[r²SCAN] RbCeO(AsO4) (C2/c): electron occupation of the 4p subshell per rubidium atom = 6.0, Rb 4p-band center vs. VBM (occupied states) = -8.33 eV, electron occupation of the 5d subshell per cerium atom = 1.4, Ce 5d-band center vs. VBM (occupied states) = -2.61 eV, electron occupation of the 4f subshell per cerium atom = 0.9, Ce 4f-band center vs. VBM (occupied states) = -1.05 eV
[r2SCAN+rVV10] LiPaSe3 (C2/c): electron occupation of the 6d subshell per protactinium atom = 2.8, electron occupation of the 5f subshell per protactinium atom = 1.7, Pa 5f-band center vs. VBM (occupied states) = -0.89 eV, electron occupation of the 4p subshell per selenium atom = 4.4, Se 4p-band center vs. VBM (occupied states) = -1.53 eV
[r²SCAN] Nb2Ir2In (P4/mbm): electron occupation of the 4d subshell per niobium atom = 4.2, occupied Nb 4d band center relative to the Fermi level = -3.05 eV, electron occupation of the 5d subshell per iridium atom = 7.9, occupied Ir 5d band center relative to the Fermi level = -3.55 eV, electron occupation of the 5s subshell per indium atom = 1.1, occupied In 5s band center relative to the Fermi level = -6.50 eV
[r²SCAN] PbPaF7 (P2_1/m): electron occupation of the 5f subshell per protactinium atom = 1.3, Pa 5f-band center vs. VBM (occupied states) = -2.40 eV, electron occupation of the 2p subshell per fluorine atom = 5.4, F 2p-band center vs. VBM (occupied states) = -2.29 eV
[r²SCAN] CoRh4Pt (P4/mmm): electron occupation of the 3d subshell per cobalt atom = 7.6, occupied Co 3d band center relative to the Fermi level = -2.99 eV, electron occupation of the 4d subshell per rhodium atom = 8.2, occupied Rh 4d band center relative to the Fermi level = -2.98 eV, electron occupation of the 5d subshell per platinum atom = 8.8, occupied Pt 5d band center relative to the Fermi level = -3.95 eV
[r2SCAN+rVV10] Tl3PaS4 (Cmmm): electron occupation of the 3p subshell per sulfur atom = 4.4, S 3p-band center vs. VBM (occupied states) = -2.70 eV
[r2SCAN+rVV10] Sc6Bi5Sb (C2/m): electron occupation of the 3d subshell per scandium atom = 1.8, occupied Sc 3d band center relative to the Fermi level = -2.15 eV, electron occupation of the 6s subshell per bismuth atom = 1.7, occupied Bi 6s band center relative to the Fermi level = -11.05 eV, electron occupation of the 6p subshell per bismuth atom = 4.0, occupied Bi 6p band center relative to the Fermi level = -2.53 eV
[r²SCAN] LuCu3Al2 (Cmmm): electron occupation of the 5d subshell per lutetium atom = 2.3, occupied Lu 5d band center relative to the Fermi level = -2.50 eV, electron occupation of the 4f subshell per lutetium atom = 14, occupied Lu 4f band center relative to the Fermi level = -4.94 eV, electron occupation of the 3d subshell per copper atom = 9.7, occupied Cu 3d band center relative to the Fermi level = -3.53 eV
[r²SCAN] YHfIn (P4/nmm): electron occupation of the 4d subshell per yttrium atom = 1.9, occupied Y 4d band center relative to the Fermi level = -1.37 eV, electron occupation of the 5d subshell per hafnium atom = 3.0, occupied Hf 5d band center relative to the Fermi level = -1.26 eV, electron occupation of the 5s subshell per indium atom = 1.2, occupied In 5s band center relative to the Fermi level = -5.67 eV
[r²SCAN] Na2AlSi3O8(OH) (P-1): electron occupation of the 2p subshell per oxygen atom = 5.2, O 2p-band center vs. VBM (occupied states) = -2.55 eV
[r²SCAN] Sc4RuCu3 (P4/mmm): electron occupation of the 3d subshell per scandium atom = 1.9, occupied Sc 3d band center relative to the Fermi level = -1.97 eV, electron occupation of the 4d subshell per ruthenium atom = 7.6, occupied Ru 4d band center relative to the Fermi level = -2.06 eV, electron occupation of the 3d subshell per copper atom = 9.7, occupied Cu 3d band center relative to the Fermi level = -3.38 eV
[r²SCAN] RhPt3In (Cmcm): electron occupation of the 5p subshell per indium atom = 2.1, occupied In 5p band center relative to the Fermi level = -4.47 eV
[r2SCAN+U] Tl2PbNpI8 (P2/m): electron occupation of the 6s subshell per thallium atom = 2.0, Tl 6s-band center vs. VBM (occupied states) = -4.12 eV, electron occupation of the 6p subshell per thallium atom = 0.9, electron occupation of the 6s subshell per lead atom = 2.0, Pb 6s-band center vs. VBM (occupied states) = -7.28 eV, electron occupation of the 6p subshell per lead atom = 1.5
[r²SCAN] SrYAu2Ge2 (P-3m1): electron occupation of the 4p subshell per germanium atom = 3.5, occupied Ge 4p band center relative to the Fermi level = -2.27 eV
[r²SCAN] Ba5Sr6 (Immm): electron occupation of the 5p subshell per barium atom = 6.0, occupied Ba 5p band center relative to the Fermi level = -14.77 eV
[r²SCAN] LuBiCd2O6 (R-3): electron occupation of the 6p subshell per bismuth atom = 1.1, Bi 6p-band center vs. VBM (occupied states) = -3.75 eV, electron occupation of the 4d subshell per cadmium atom = 9.9, Cd 4d-band center vs. VBM (occupied states) = -6.30 eV, electron occupation of the 2p subshell per oxygen atom = 5.1, O 2p-band center vs. VBM (occupied states) = -1.73 eV
[r2SCAN+rVV10] C2H7NaO4S2 (Pna2_1): electron occupation of the 3p subshell per sulfur atom = 2.8, S 3p-band center vs. VBM (occupied states) = -3.19 eV
[r2SCAN+rVV10] KCaHgCl5 (C2/c): electron occupation of the 3p subshell per potassium atom = 6.0, K 3p-band center vs. VBM (occupied states) = -11.30 eV, electron occupation of the 5d subshell per mercury atom = 10, Hg 5d-band center vs. VBM (occupied states) = -4.99 eV, electron occupation of the 3p subshell per chlorine atom = 5.7, Cl 3p-band center vs. VBM (occupied states) = -1.14 eV
[r²SCAN] Pt3Sn2Sb (Cmcm): electron occupation of the 5s subshell per antimony atom = 1.7, occupied Sb 5s band center relative to the Fermi level = -10.02 eV, electron occupation of the 5p subshell per antimony atom = 3.2, occupied Sb 5p band center relative to the Fermi level = -4.30 eV
[r²SCAN] Ba6Sr3Ca2 (C2/m): electron occupation of the 5p subshell per barium atom = 6.0, occupied Ba 5p band center relative to the Fermi level = -14.65 eV
[r2SCAN+U] NiSnTaO6 (P4_2nm): electron occupation of the 3d subshell per nickel atom = 8.0, Ni 3d-band center vs. VBM (occupied states) = -3.41 eV, electron occupation of the 5s subshell per tin atom = 0.6, Sn 5s-band center vs. VBM (occupied states) = -6.98 eV, electron occupation of the 5p subshell per tin atom = 0.8, Sn 5p-band center vs. VBM (occupied states) = -4.59 eV
[r²SCAN] Sc4Pd3Au (R-3m): electron occupation of the 3d subshell per scandium atom = 1.8, occupied Sc 3d band center relative to the Fermi level = -2.40 eV, electron occupation of the 4d subshell per palladium atom = 9.3, occupied Pd 4d band center relative to the Fermi level = -3.63 eV, electron occupation of the 5d subshell per gold atom = 9.6, occupied Au 5d band center relative to the Fermi level = -5.49 eV
[r²SCAN] Ba2(BO3)I (P-3m1): electron occupation of the 5p subshell per barium atom = 5.9, Ba 5p-band center vs. VBM (occupied states) = -11.18 eV, electron occupation of the 2p subshell per boron atom = 1.0, B 2p-band center vs. VBM (occupied states) = -3.85 eV, electron occupation of the 2p subshell per oxygen atom = 5.2, O 2p-band center vs. VBM (occupied states) = -2.26 eV
[r²SCAN] ScRuCu4 (F-43m): electron occupation of the 3d subshell per scandium atom = 1.8, occupied Sc 3d band center relative to the Fermi level = -2.48 eV, electron occupation of the 4d subshell per ruthenium atom = 7.7, occupied Ru 4d band center relative to the Fermi level = -1.57 eV, electron occupation of the 3d subshell per copper atom = 9.7, occupied Cu 3d band center relative to the Fermi level = -3.32 eV
[r²SCAN] LaYO2Se (P2_1/m): electron occupation of the 5d subshell per lanthanum atom = 1.3, La 5d-band center vs. VBM (occupied states) = -3.07 eV, electron occupation of the 4f subshell per lanthanum atom = 0.2, La 4f-band center vs. VBM (occupied states) = -2.28 eV, electron occupation of the 4d subshell per yttrium atom = 1.3, Y 4d-band center vs. VBM (occupied states) = -2.98 eV
[r2SCAN+rVV10] PbSnCl6 (R-3): electron occupation of the 6s subshell per lead atom = 2.0, Pb 6s-band center vs. VBM (occupied states) = -5.84 eV, electron occupation of the 6p subshell per lead atom = 1.2, electron occupation of the 5s subshell per tin atom = 1.1, Sn 5s-band center vs. VBM (occupied states) = -8.11 eV, electron occupation of the 5p subshell per tin atom = 1.8
[r²SCAN] AgAu (Pmmn): electron occupation of the 4d subshell per silver atom = 9.9, occupied Ag 4d band center relative to the Fermi level = -4.68 eV, electron occupation of the 5d subshell per gold atom = 9.8, occupied Au 5d band center relative to the Fermi level = -4.31 eV
[r²SCAN] KSi2O3N (P6_322): electron occupation of the 2p subshell per nitrogen atom = 4.7, N 2p-band center vs. VBM (occupied states) = -1.83 eV
[r2SCAN+U] Ca2Fe2O5 (Ima2): electron occupation of the 3d subshell per iron atom = 5.7, Fe 3d-band center vs. VBM (occupied states) = -5.86 eV, electron occupation of the 2p subshell per oxygen atom = 5.3, O 2p-band center vs. VBM (occupied states) = -3.06 eV
[r²SCAN] Ba3Zn2Sn2 (C2/m): electron occupation of the 5p subshell per tin atom = 3.9, occupied Sn 5p band center relative to the Fermi level = -1.50 eV
[r²SCAN] YRh4Ga6 (P-6m2): electron occupation of the 4d subshell per yttrium atom = 1.9, occupied Y 4d band center relative to the Fermi level = -2.60 eV, electron occupation of the 4d subshell per rhodium atom = 8.4, occupied Rh 4d band center relative to the Fermi level = -2.68 eV, electron occupation of the 4s subshell per gallium atom = 1.1, occupied Ga 4s band center relative to the Fermi level = -6.84 eV
[r²SCAN] NbV2Pd6 (C2/m): electron occupation of the 4d subshell per niobium atom = 4.0, occupied Nb 4d band center relative to the Fermi level = -2.97 eV, electron occupation of the 3d subshell per vanadium atom = 3.7, occupied V 3d band center relative to the Fermi level = -1.81 eV, electron occupation of the 4d subshell per palladium atom = 9.2, occupied Pd 4d band center relative to the Fermi level = -3.46 eV